magnesium palladium fluoride (MgPdF₄) [Cmmm], (010) surface plane, film thickness 6.7 Å; HISS (remark: doubtful); calculated Eg: 2.48 eV